tetragonal Zr8Bi (No. 139) | r²SCAN | 4d orbital population per Zr atom (occupied states) 3.1 | mean energy of the filled zirconium 4d states measured from the Fermi level -1.36 eV | 6s orbital population per Bi atom (occupied states) 1.6 | mean energy of the filled bismuth 6s states measured from the Fermi level -11.81 eV | 6p orbital population per Bi atom (occupied states) 3.6 | mean energy of the filled bismuth 6p states measured from the Fermi level -3.67 eV
monoclinic AgAsBr4 (No. 15) | r2SCAN+rVV10 | electric field gradient V_zz at Ag 5.06 ×10²¹ V/m² | EFG asymmetry parameter η at the Ag site 0.23 | electric field gradient V_zz at As -5.04 ×10²¹ V/m² | EFG asymmetry parameter η at the As site 0.49 | size of the As NMR quadrupolar coupling C_Q 37.9 MHz | maximum arsenic nuclear quadrupole resonance (NQR) frequency 19.7 MHz
triclinic NaCeCu2Cl8 (No. 2) | HSE06 | maximum absolute site-projected moment within Cu spheres 0.37 Bohr magnetons
monoclinic BaZnMn2F8 (No. 10) | r2SCAN+U | average Ba Bader charge 1.72 e | average Zn Bader charge 1.53 e | average Mn Bader charge 1.65 e | average F Bader charge -0.82 e
hexagonal La3MgGaSe7 (No. 173) | r2SCAN+rVV10 | size of the Mg NMR quadrupolar coupling C_Q 0.182 MHz | maximum magnesium nuclear quadrupole resonance (NQR) frequency 0.055 MHz | electric field gradient V_zz at Ga 0.088 ×10²¹ V/m² | EFG asymmetry parameter η at the Ga site 0.00 | size of the Ga NMR quadrupolar coupling C_Q 0.363 MHz | maximum gallium nuclear quadrupole resonance (NQR) frequency 0.182 MHz
AgCdGaTe3 (Cm) | r2SCAN+rVV10 | band-gap shift per unit pressure 49.8 meV/GPa | calculated dE_g/d ln V -2.29 eV | calculated rate of change of the minimum vertical gap with the natural logarithm of volume -2.29 eV | bulk modulus under hydrostatic loading 46.1 GPa
monoclinic BAsO3 (No. 14) | r2SCAN+rVV10 | single-crystal elastic constant C11 55.6 GPa | single-crystal elastic constant C12 1.5 GPa | single-crystal elastic constant C13 17.7 GPa | single-crystal elastic constant C22 43.7 GPa | single-crystal elastic constant C23 28.3 GPa | single-crystal elastic constant C33 44.3 GPa
monoclinic Ag3SiCl2F6 (No. 12) | r²SCAN | J_s 0.059 T | spin polarization ratio at the Fermi level -57 %
TlTi2Br6 (C2/m) | r2SCAN+U+rVV10 | on-site magnetic moment m_Ti 1.26 Bohr magnetons
hexagonal Y3Mg3IrZn2 (No. 189) | r²SCAN | calculated E_g^SOC 0.00 eV
tetragonal C12H8CdN2O4S (No. 113) | r2SCAN+rVV10 | E_form -0.2 eV atom⁻¹
rhombohedral K2RuW3O12 (No. 166) | r²SCAN | volume 15 Å³ per atom